DFT results

Q: What does r²SCAN with hybrid band edges give for Mg₀.₇Si₀.₃O₀.₉₅N₀.₂₄/InAlAs₂ (remark: a learned potential made the glass; this method failed its lab check)?
A: The electron injection barrier is 1.688 eV and the hole injection barrier is 2.33 eV.